Relaxed structures from a DFT study of interstitial H near the interface of Al2O3 on In0.5Ga0.5As(110)

They can include metastable forms and reference structures, such as a clean host or a free molecule. Learned potentials proposed many of the starting structures, and made any amorphous part.

A periodic cell (Al60As54Ga30H5In24O90, net moment 1 μB), relaxed in r2SCAN:
263
Lattice="11.849 0 0 0 12.4576 0 0.4713 -0.3127 30.4117" pbc="T T T"
As 1.648 4.139 0.134
As 1.612 8.261 0.175
As 7.327 8.41 0.163
As 1.637 -0.004 0.309
H 8.485 3.335 0.406
As 7.435 4.61 0.37
Ga 3.072 6.222 0.491
Ga 9.323 1.695 0.606
Ga 8.848 6.626 0.633
Ga 8.928 10.107 0.731
Ga 2.729 10.318 0.82
As 7.717 12.292 0.768
Ga 2.76 2.112 0.86
H 8.499 12.363 2.072
In 0.21 4.139 2.342
In 0.256 8.224 2.428
As 10.396 6.21 2.509
In 6.048 8.258 2.459
In 0.224 12.343 2.53
As 4.447 2.138 2.623
In 6.012 4.249 2.569
As 4.368 6.251 2.613
As 4.392 10.295 2.617
As 10.453 10.262 2.638
As 10.545 2.007 2.708
In 5.851 12.424 2.697
As 7.668 4.115 4.6
As 1.683 4.153 4.569
Ga 9.03 6.205 4.613
As 1.704 8.26 4.628
As 7.629 8.257 4.576
As 1.752 -0.043 4.66
As 7.604 -0.049 4.67
Ga 9.006 2.015 4.667
Ga 3.058 2.085 4.698
Ga 3.085 6.208 4.688
Ga 3.073 10.322 4.712
Ga 9 10.325 4.651
In 0.115 -0.031 6.706
As 10.358 2.036 6.74
In 0.109 4.113 6.668
In 6.072 4.112 6.706
As 4.456 6.175 6.731
As 10.358 6.186 6.706
In 6.064 8.243 6.691
In 11.941 8.27 6.687
As 4.472 10.325 6.734
As 10.356 10.355 6.712
In 6.039 -0.032 6.777
As 4.444 2.052 6.753
As 1.713 -0.042 8.786
As 7.641 -0.032 8.843
Ga 3.063 2.047 8.823
Ga 9.013 2.037 8.825
As 1.69 4.113 8.774
As 7.646 4.106 8.808
Ga 3.066 6.184 8.774
Ga 9.014 6.182 8.801
As 1.698 8.261 8.762
As 7.659 8.258 8.775
Ga 3.074 10.332 8.77
Ga 9.002 10.35 8.781
As 4.45 6.172 10.815
In 6.049 8.239 10.847
As 4.473 10.327 10.795
As 10.356 10.34 10.84
In 6.027 -0.026 10.916
In 11.971 -0.042 10.873
As 4.427 2.035 10.903
As 10.362 2.033 10.904
In 6.044 4.098 10.892
In 11.976 4.095 10.889
As 10.376 6.174 10.884
In 11.968 8.265 10.861
Ga 8.909 10.357 12.848
As 1.757 -0.084 12.93
Ga 3.106 6.176 12.871
As 1.752 8.26 12.909
Ga 3.155 10.323 12.862
As 7.583 -0.009 13.017
Ga 3.108 2.009 13.016
Ga 8.975 2.035 12.974
As 1.761 4.095 12.952
As 7.601 4.114 13.012
Ga 8.993 6.174 12.955
As 7.612 8.232 12.95
In 11.848 -0.112 14.866
In 11.942 8.328 14.945
As 10.26 10.291 14.856
As 4.571 10.391 14.874
As 10.451 2.049 14.974
In 12.04 4.101 15.041
As 4.374 6.165 14.98
As 10.431 6.172 14.993
In 5.999 8.215 15.038
In 5.996 4.087 15.126
As 4.448 1.997 15.155
In 6.23 -0.007 15.314
Ga 2.61 6.458 16.689
Ga 3.021 10.319 16.739
As 1.601 -0.09 16.925
Ga 8.92 10.267 16.924
Ga 2.797 2.027 17.017
As 7.916 3.84 16.982
Ga 9.019 6.026 17.004
As 7.573 8.062 17.162
As 1.383 8.49 17.152
Ga 9.581 1.783 17.292
As 1.499 4.258 17.323
As 7.813 -0.015 17.444
H 3.988 10.45 17.987
H 7.169 3.984 18.293
O 3.584 6.626 18.327
O 10.332 9.972 18.281
O 10.809 2.798 18.45
O 3.401 1.432 18.896
O 9.976 5.527 18.853
O 10.461 0.463 19.049
O 4.978 4.046 19.13
Al 11.339 4.415 19.082
Al 10.984 11.326 19.201
Al 2.103 0.125 19.287
Al 3.785 5.263 19.397
Al 3.862 7.827 19.58
Al 7.04 8.421 19.606
O 5.162 9.007 19.57
Al 9.742 9.081 19.717
O 8.049 9.851 19.674
O 0.792 11.161 19.73
O 8.764 7.64 19.873
Al 11.165 1.801 19.963
Al 4.024 2.662 19.991
O 6.269 11.543 20.059
O 2.776 4.06 20.235
O 1.106 1.344 20.271
Al 9.003 6.006 20.251
Al 4.854 10.595 20.317
O 3.198 11.266 20.253
O 5.938 2.277 20.403
Al 6.244 3.993 20.383
O 0.715 5.684 20.416
O 2.299 8.349 20.355
O 7.348 5.366 20.533
O 4.519 6.476 20.523
Al 1.885 10.092 20.539
Al 6.32 0.654 20.75
O 10.946 3.586 20.735
O 11.285 8.519 20.666
O 10.069 10.72 20.761
Al 8.102 11.176 20.753
Al 0.789 7.375 20.899
O 8.049 0.501 21.109
O 6.694 7.923 21.38
Al 1.659 4.591 21.496
Al 5.939 6.295 21.601
O 10.672 1.175 21.7
O 3.55 2.119 21.676
Al 1.857 1.764 21.799
O 5.443 4.473 21.909
O 9.828 5.909 21.873
Al 11.173 9.93 21.974
O 5.255 0.392 22.076
O 4.978 10.166 22.093
Al 9.011 1.383 22.236
Al 10.215 4.175 22.244
O 1.183 9.947 22.155
O 7.76 10.454 22.383
O 1.137 3.177 22.53
Al 6.45 9.23 22.534
O 8.747 3.118 22.604
O 2.623 5.416 22.719
O 0.568 7.06 22.714
O 1.413 0.476 22.963
Al 4.827 1.95 22.996
Al 10.627 7.13 23.003
Al 11.466 0.4 23.072
O 5.198 6.572 23.169
O 10.413 8.859 23.181
Al 4.764 11.584 23.233
Al 4.325 5.003 23.334
O 11.028 11.22 23.301
O 8.931 0.415 23.721
O 11.13 4.36 23.73
Al 1.966 9.641 23.713
O 2.889 8.156 23.825
O 6.454 1.945 23.895
Al 1.961 6.595 23.915
Al 7.96 11.354 23.93
O 4.276 3.394 24.047
Al 7.602 3.28 24.105
O 3.217 10.863 24.128
O 4.092 0.708 24.151
O 6.128 8.724 24.171
O 6.266 11.666 24.19
Al 0.463 2.969 24.315
O 11.178 1.528 24.393
Al 4.526 7.627 24.399
Al 2.351 0.549 24.483
O 6.928 4.747 24.611
O 10.127 6.689 24.627
Al 10.712 10.018 24.603
O 3.601 6.003 24.911
O 0.688 9.651 24.903
O 2.062 2.22 24.962
O 8.863 10.255 24.956
Al 9.486 1.255 25.248
Al 6.009 0.643 25.281
Al 11.231 5.312 25.272
O 8.825 2.906 25.351
O 0.909 6.37 25.393
Al 3.691 2.776 25.583
O 12.084 3.817 25.876
Al 6.554 8.502 25.886
O 2.066 -0.221 26.029
O 7.72 0.479 25.987
Al 3.34 11.008 25.964
O 7.523 7.004 26.051
O 4.831 8.139 26.124
Al 6.849 5.307 26.239
Al 9.274 7.014 26.157
O 5.012 1.785 26.335
O 4.945 11.46 26.304
O 10.775 10.312 26.385
Al 3.785 5.588 26.642
O 2.987 3.972 26.744
O 10.199 5.633 26.772
O 2.54 9.672 26.789
Al 0.675 9.909 26.75
Al 8.97 10.09 26.783
O 10.061 1.407 26.911
O 7.132 9.807 26.917
O 5.381 5.378 27.064
Al 1.189 6.794 27.14
Al 8.982 3.044 27.166
Al 1.321 3.652 27.272
O 9.448 8.36 27.275
O 7.736 4.314 27.428
O 2.907 6.939 27.437
Al 3.748 8.543 27.512
O 12.152 8.252 27.566
Al 5.764 10.728 27.696
Al 1.765 0.289 27.809
Al 7.928 0.362 27.759
O 0.947 1.948 27.809
O 0.559 11.386 27.931
O 0.738 5.259 27.959
O 9.073 11.461 27.97
Al 4.953 1.191 28.081
O 3.398 0.507 28.24
O 6.285 -0.126 28.305
Al 11.093 1.838 28.257
O 8.011 2.028 28.311
O 10.4 3.492 28.342
Al 10.852 5.196 28.365
O 4.741 9.57 28.472
Al 10.668 8.243 28.608
Al 10.764 11.406 28.697
Al 6.868 3.38 28.774
O 5.379 2.581 28.997
O 10.497 6.607 29.348
O 10.829 0.586 29.45
O 10.592 9.791 29.473
H 4.634 5.91 29.772

A periodic cell (Al60As54Ga30H5In24O90, charge +1), relaxed in r2SCAN:
263
Lattice="11.849 0 0 0 12.4576 0 0.4713 -0.3127 30.4117" pbc="T T T"
As 1.681 4.103 0.104
As 1.632 8.21 0.175
As 7.365 8.281 0.165
As 1.632 12.406 0.296
As 7.587 3.722 0.519
Ga 3.106 6.174 0.467
H 8.603 4.869 0.573
Ga 9.113 1.692 0.66
Ga 8.96 10.072 0.71
Ga 2.771 2.059 0.827
Ga 9.176 6.897 0.756
Ga 2.75 10.278 0.786
As 7.657 12.194 0.778
H 8.385 12.203 2.113
In 0.277 4.064 2.318
In 0.341 8.233 2.458
In 6.075 8.192 2.49
In 0.209 12.331 2.508
As 10.499 1.993 2.626
As 4.411 2.071 2.64
As 4.421 6.166 2.578
As 10.505 6.169 2.61
As 4.4 10.219 2.599
As 10.463 10.225 2.632
In 6.026 4.127 2.658
In 5.81 12.366 2.763
As 1.686 4.098 4.574
As 7.64 8.235 4.596
As 1.731 12.362 4.649
Ga 3.041 2.021 4.721
Ga 9.016 1.993 4.661
As 7.685 4.088 4.662
Ga 3.124 6.136 4.671
Ga 9.024 6.185 4.674
As 1.75 8.201 4.656
Ga 3.085 10.283 4.706
Ga 9.014 10.301 4.661
As 7.613 12.384 4.682
As 10.371 1.996 6.726
In 0.114 4.077 6.684
As 4.46 6.139 6.732
As 10.373 6.155 6.732
In 0.109 8.234 6.705
In 6.056 8.215 6.711
As 4.474 10.303 6.729
As 10.367 10.315 6.714
In 0.124 12.385 6.721
In 6.048 -0.059 6.8
As 4.443 2.014 6.759
In 6.068 4.076 6.758
As 1.717 -0.068 8.793
Ga 3.066 2.02 8.835
Ga 9.019 2.008 8.825
As 1.694 4.086 8.78
As 7.656 4.076 8.833
Ga 3.066 6.157 8.781
Ga 9.013 6.157 8.825
As 1.708 8.239 8.774
As 7.657 8.23 8.782
Ga 3.079 10.31 8.776
Ga 9.006 10.317 8.787
As 7.651 -0.061 8.851
As 4.452 6.151 10.815
As 4.477 10.31 10.795
As 10.358 10.32 10.84
In 11.97 -0.062 10.881
In 6.029 -0.044 10.926
As 4.429 2.016 10.907
As 10.365 2.013 10.901
In 6.045 4.077 10.916
In 11.975 4.076 10.898
As 10.379 6.157 10.894
In 6.047 8.22 10.859
In 11.969 8.246 10.873
Ga 8.905 10.346 12.848
As 1.758 -0.096 12.931
Ga 3.105 6.163 12.874
As 1.755 8.248 12.913
Ga 3.153 10.312 12.864
As 7.583 -0.02 13.02
Ga 3.106 1.997 13.021
Ga 8.974 2.024 12.979
As 1.76 4.083 12.955
As 7.602 4.102 13.025
Ga 8.99 6.162 12.964
As 7.611 8.221 12.954
In 11.845 -0.117 14.865
In 11.934 8.321 14.943
As 10.258 10.288 14.851
As 4.566 10.386 14.874
As 10.45 2.043 14.976
In 12.035 4.096 15.044
As 4.373 6.161 14.98
As 10.427 6.166 14.995
In 5.995 8.212 15.043
In 5.996 4.084 15.142
As 4.447 1.996 15.152
In 6.22 -0.011 15.314
Ga 2.607 6.468 16.686
Ga 3.008 10.32 16.735
As 1.6 -0.081 16.918
Ga 8.912 10.271 16.916
Ga 2.793 2.039 17.011
As 7.918 3.836 16.989
Ga 9.012 6.029 17.007
As 1.369 8.493 17.148
As 7.57 8.068 17.162
Ga 9.586 1.772 17.301
As 1.499 4.269 17.32
As 7.804 -0.016 17.436
H 3.972 10.441 17.985
H 7.171 3.979 18.302
O 3.584 6.648 18.321
O 10.327 9.99 18.273
O 10.806 2.821 18.443
O 9.973 5.547 18.848
O 3.399 1.451 18.888
O 10.46 0.489 19.024
O 4.975 4.069 19.124
Al 11.337 4.436 19.074
Al 10.98 11.348 19.186
Al 2.101 0.145 19.278
Al 3.783 5.287 19.391
Al 3.861 7.849 19.575
Al 7.037 8.443 19.604
O 5.162 9.027 19.569
Al 9.736 9.104 19.71
O 8.044 9.873 19.675
O 0.786 11.186 19.722
Al 11.165 1.825 19.949
O 8.761 7.662 19.868
Al 4.021 2.685 19.978
O 6.263 11.565 20.057
O 2.773 4.083 20.229
Al 8.999 6.029 20.245
O 3.195 11.287 20.246
O 1.102 1.367 20.26
O 2.296 8.372 20.347
Al 4.851 10.615 20.312
O 5.931 2.301 20.4
Al 6.241 4.018 20.375
O 0.712 5.711 20.412
O 7.345 5.391 20.53
O 4.516 6.497 20.52
Al 1.881 10.114 20.526
Al 6.314 0.677 20.739
O 10.949 3.611 20.729
O 11.279 8.543 20.661
O 10.065 10.75 20.75
Al 8.099 11.201 20.75
Al 0.786 7.402 20.89
O 8.044 0.529 21.096
O 6.694 7.948 21.381
Al 1.657 4.618 21.488
Al 5.939 6.32 21.595
O 10.667 1.199 21.68
O 3.546 2.144 21.666
Al 1.853 1.791 21.785
O 5.447 4.493 21.91
O 9.825 5.934 21.868
Al 11.168 9.956 21.961
O 5.253 0.42 22.072
O 1.177 9.972 22.143
O 4.973 10.188 22.091
Al 9.007 1.412 22.219
Al 10.217 4.203 22.234
O 7.756 10.49 22.386
O 1.139 3.204 22.525
Al 6.453 9.259 22.53
O 8.747 3.148 22.601
O 2.62 5.443 22.714
O 0.566 7.089 22.709
Al 11.464 0.426 23.05
O 1.411 0.504 22.951
Al 4.822 1.982 22.977
Al 10.624 7.157 22.994
O 5.2 6.592 23.168
O 10.412 8.885 23.174
Al 4.758 11.609 23.221
Al 4.321 5.029 23.324
O 11.025 11.247 23.29
O 8.935 0.448 23.706
O 11.13 4.388 23.724
Al 1.96 9.667 23.696
O 2.889 8.186 23.822
O 6.452 1.979 23.883
Al 1.959 6.625 23.905
Al 7.952 11.392 23.937
O 4.273 3.42 24.04
Al 7.6 3.315 24.096
O 3.202 10.901 24.116
O 4.091 0.743 24.15
O 6.131 8.745 24.168
O 6.25 11.689 24.188
Al 0.465 2.998 24.301
O 11.181 1.559 24.37
Al 4.526 7.653 24.391
Al 2.347 0.569 24.468
O 10.125 6.715 24.623
Al 10.709 10.043 24.587
O 6.934 4.766 24.655
O 3.601 6.032 24.908
O 0.692 9.688 24.897
O 8.856 10.276 24.95
O 2.057 2.239 24.967
Al 6.013 0.689 25.242
Al 9.509 1.292 25.224
O 8.818 2.933 25.348
Al 11.231 5.341 25.262
O 0.908 6.396 25.387
Al 3.692 2.791 25.569
O 7.724 0.466 25.941
O 12.076 3.842 25.87
Al 6.552 8.526 25.881
Al 3.321 11.024 25.95
O 2.047 -0.202 26.019
O 7.522 7.028 26.07
Al 9.272 7.043 26.148
O 4.825 8.174 26.119
O 5.019 1.802 26.329
Al 6.852 5.331 26.28
O 4.92 11.453 26.315
O 10.77 10.328 26.37
Al 3.789 5.612 26.634
O 2.995 3.991 26.734
Al 0.664 9.959 26.74
O 10.202 5.669 26.779
O 2.525 9.711 26.811
Al 8.972 10.11 26.77
O 10.093 1.454 26.884
O 7.132 9.824 26.924
Al 8.986 3.07 27.148
O 5.377 5.412 27.088
Al 1.195 6.823 27.126
Al 1.327 3.676 27.251
O 9.451 8.382 27.278
O 2.909 6.963 27.434
O 7.742 4.345 27.499
Al 3.742 8.568 27.506
O 12.167 8.29 27.557
Al 7.898 0.339 27.702
Al 5.745 10.727 27.694
Al 1.748 0.332 27.778
O 0.934 1.986 27.822
O 0.502 11.47 27.937
O 0.749 5.282 27.952
O 9.069 11.48 27.964
Al 4.942 1.195 28.064
O 3.373 0.552 28.239
O 7.995 2.001 28.21
O 6.271 -0.125 28.295
Al 11.079 1.883 28.258
O 10.378 3.53 28.369
Al 10.87 5.228 28.36
O 4.74 9.567 28.497
Al 10.691 8.291 28.578
Al 10.727 11.482 28.737
Al 6.891 3.317 28.771
O 5.383 2.568 29.008
O 10.567 6.655 29.367
O 10.691 0.697 29.494
O 10.592 9.83 29.47
H 4.665 5.876 29.748

A periodic cell (Al60As54Ga30H5In24O90, charge +1), relaxed in r2SCAN:
263
Lattice="11.849 0 0 0 12.4576 0 0.4713 -0.3127 30.4117" pbc="T T T"
As 1.96 4.201 0.244
As 1.661 8.296 0.155
As 7.365 8.324 0.152
As 1.664 0.051 0.34
As 7.827 4.2 0.414
Ga 3.274 6.415 0.489
Ga 9.03 1.953 0.631
Ga 8.901 6.52 0.631
Ga 8.969 10.082 0.665
Ga 2.96 2.055 0.85
Ga 2.78 10.348 0.779
As 7.708 12.32 0.761
H 8.579 12.34 2.003
In 0.194 4.179 2.326
In 0.308 8.279 2.421
In 6.17 4.227 2.506
As 10.454 6.267 2.516
In 6.119 8.296 2.466
In 0.208 12.398 2.545
As 10.5 2.064 2.581
As 4.507 6.241 2.599
As 4.426 10.316 2.586
As 10.471 10.293 2.595
As 4.541 2.158 2.661
In 5.906 12.425 2.71
As 1.722 4.163 4.511
As 1.766 -0.018 4.646
Ga 9.039 2.069 4.644
As 7.704 4.154 4.619
Ga 3.145 6.21 4.649
Ga 9.076 6.229 4.629
As 1.76 8.266 4.604
As 7.681 8.29 4.577
Ga 9.049 10.354 4.644
As 7.662 -0.019 4.665
Ga 3.087 2.095 4.697
Ga 3.101 10.345 4.682
In 0.147 4.135 6.638
In 0.149 -0.015 6.715
As 4.471 2.069 6.743
As 10.4 2.055 6.703
In 6.091 4.134 6.713
As 4.48 6.196 6.71
As 10.402 6.208 6.705
In 0.143 8.283 6.676
In 6.088 8.268 6.68
As 4.497 10.354 6.702
As 10.403 10.366 6.698
In 6.075 -0.009 6.765
As 1.718 4.129 8.747
As 1.743 -0.025 8.784
As 7.672 -0.017 8.826
Ga 3.09 2.064 8.82
Ga 9.038 2.054 8.796
As 7.673 4.123 8.798
Ga 3.089 6.202 8.762
Ga 9.039 6.199 8.797
As 1.731 8.282 8.753
As 7.68 8.273 8.761
Ga 3.105 10.352 8.755
Ga 9.031 10.361 8.767
As 4.47 6.184 10.8
In 6.07 8.252 10.838
As 4.498 10.343 10.778
As 10.374 10.353 10.829
In 6.052 -0.012 10.905
In 11.988 -0.03 10.867
As 4.449 2.049 10.895
As 10.383 2.047 10.872
In 6.065 4.112 10.884
In 11.995 4.109 10.867
As 10.398 6.19 10.874
In 11.988 8.281 10.852
Ga 3.169 10.337 12.846
Ga 8.924 10.367 12.842
As 1.767 -0.075 12.924
Ga 8.99 2.046 12.945
As 1.773 4.105 12.934
Ga 3.117 6.187 12.857
Ga 9.011 6.186 12.948
As 7.627 8.241 12.94
As 1.769 8.273 12.898
As 7.601 0.003 13.005
Ga 3.118 2.017 13.009
As 7.618 4.126 12.997
In 11.854 -0.109 14.863
As 10.461 2.057 14.941
In 11.962 8.34 14.942
As 10.269 10.295 14.854
As 4.586 10.4 14.855
In 12.048 4.109 15.025
As 4.376 6.171 14.969
As 10.445 6.186 14.986
In 6.005 8.22 15.025
As 4.451 2 15.149
In 5.994 4.091 15.099
In 6.24 0 15.304
Ga 2.613 6.461 16.687
Ga 3.05 10.331 16.732
As 1.609 -0.095 16.917
Ga 8.922 10.264 16.924
Ga 2.796 2.023 17.018
As 7.905 3.857 16.956
Ga 9.014 6.039 16.986
As 1.406 8.506 17.149
Ga 9.544 1.808 17.238
As 7.565 8.07 17.155
As 1.494 4.256 17.318
As 7.815 -0.013 17.438
H 4.024 10.482 17.974
H 7.153 3.986 18.264
O 3.584 6.616 18.329
O 10.319 9.949 18.293
O 10.789 2.771 18.418
O 9.96 5.518 18.836
O 3.394 1.42 18.905
Al 11.306 4.385 19.049
O 10.444 0.433 19.057
O 4.98 4.035 19.145
Al 10.971 11.303 19.213
Al 2.093 0.108 19.28
Al 3.78 5.249 19.392
Al 3.845 7.811 19.591
Al 7.021 8.413 19.607
O 5.144 8.992 19.579
Al 9.72 9.067 19.729
O 8.03 9.842 19.686
O 0.781 11.141 19.731
Al 11.143 1.778 19.941
O 8.738 7.626 19.863
Al 4.021 2.65 19.995
O 6.251 11.537 20.075
O 2.771 4.046 20.23
Al 8.984 5.993 20.235
O 1.09 1.323 20.263
Al 4.839 10.582 20.322
O 3.185 11.253 20.258
O 5.925 2.265 20.42
Al 6.232 3.98 20.409
O 0.713 5.68 20.434
O 2.284 8.338 20.368
O 7.333 5.351 20.541
O 4.5 6.456 20.534
Al 1.873 10.081 20.551
O 10.908 3.569 20.705
O 11.256 8.494 20.697
Al 6.296 0.642 20.775
O 10.052 10.701 20.777
Al 8.084 11.169 20.762
Al 0.778 7.365 20.917
O 8.029 0.494 21.117
O 6.677 7.91 21.388
Al 1.66 4.584 21.49
Al 5.92 6.286 21.613
O 10.653 1.164 21.686
O 3.541 2.126 21.693
Al 1.851 1.751 21.779
O 5.443 4.457 21.947
O 9.812 5.905 21.854
Al 11.154 9.914 21.992
O 5.231 0.388 22.104
O 4.958 10.153 22.104
Al 8.998 1.383 22.23
Al 10.204 4.176 22.217
O 1.167 9.937 22.169
O 7.735 10.443 22.395
O 1.118 3.162 22.496
Al 6.429 9.214 22.543
O 8.738 3.118 22.629
O 2.611 5.389 22.74
O 0.556 7.057 22.734
Al 11.467 0.392 23.043
O 1.415 0.483 22.973
Al 4.797 1.953 23.027
Al 10.609 7.124 22.991
O 5.172 6.568 23.18
O 10.407 8.854 23.219
Al 4.739 11.57 23.245
O 11.018 11.221 23.309
Al 4.315 4.992 23.361
O 8.886 0.407 23.711
O 11.165 4.393 23.676
Al 1.948 9.626 23.727
O 6.423 1.948 23.918
Al 1.934 6.562 23.925
O 2.854 8.131 23.859
Al 7.926 11.344 23.935
Al 7.567 3.286 24.123
O 4.248 3.394 24.106
O 3.208 10.836 24.146
O 4.069 0.703 24.181
O 6.118 8.711 24.188
O 6.234 11.657 24.218
O 11.153 1.533 24.341
Al 0.435 2.984 24.258
Al 4.504 7.625 24.41
Al 2.326 0.611 24.503
O 10.08 6.648 24.597
Al 10.708 10.035 24.623
O 6.894 4.737 24.679
O 3.594 5.983 24.935
O 0.676 9.659 24.929
O 2.02 2.282 24.97
O 8.861 10.277 24.975
Al 9.437 1.24 25.216
Al 5.964 0.651 25.288
Al 11.175 5.276 25.262
O 8.774 2.889 25.381
O 0.892 6.251 25.405
Al 3.633 2.819 25.658
O 11.809 3.666 25.878
Al 6.531 8.488 25.907
O 7.691 0.476 26.002
Al 3.31 11.027 25.961
O 2.069 -0.163 26.056
O 7.522 7.002 26.074
Al 9.271 7.044 26.131
O 4.796 8.161 26.136
Al 6.844 5.306 26.307
O 4.907 11.476 26.342
O 4.977 1.797 26.371
O 10.773 10.336 26.422
Al 3.808 5.628 26.662
O 10.161 1.388 26.821
O 10.265 5.745 26.788
O 2.518 9.704 26.82
Al 0.668 9.904 26.775
Al 8.953 10.096 26.791
O 3.058 3.996 26.925
O 7.109 9.809 26.931
O 5.393 5.505 27.135
Al 1.162 6.719 27.141
Al 11.447 2.507 27.151
Al 8.911 2.986 27.202
O 9.434 8.379 27.263
O 2.873 6.941 27.445
O 7.686 4.265 27.502
Al 3.709 8.55 27.528
O 12.149 8.213 27.552
Al 5.725 10.709 27.71
Al 7.871 0.307 27.764
Al 1.77 0.328 27.851
O 1.114 2.076 27.895
O 0.564 11.431 27.957
O 9.06 11.476 27.973
Al 4.96 1.186 28.101
O 0.782 5.196 28.067
O 10.382 3.525 28.177
O 6.252 -0.156 28.342
O 3.394 0.556 28.313
O 8.015 1.944 28.328
Al 1.897 3.719 28.273
Al 10.856 5.202 28.355
O 4.708 9.561 28.508
Al 10.659 8.231 28.582
Al 10.747 11.44 28.651
Al 6.923 3.306 28.892
O 5.401 2.545 29.075
O 10.515 6.603 29.359
O 10.595 9.796 29.427
O 10.788 0.481 29.685
H 4.778 6.052 29.727
H 11.683 0.576 30.063
